compound  system  method  remark  NQCC C_Q for ¹⁷O [MHz]
amorphous InGaZnO4 of low density (4.75 g/cm³)  O atom (bonded to 3 In and 1 Zn; 3.31 Å from the defect) at an O vacancy (charge 0; the missing O was bonded to 1 In, 1 Ga and 1 Zn; nearest metals In at 1.6 Å, Ga at 1.7 Å, Zn at 1.8 Å, In at 3.7 Å and Zn at 4.0 Å)  HSE06 on r²SCAN geometries  such values missed their lab check; a learned potential made the glass; the sign means little, as η is near 1  2.49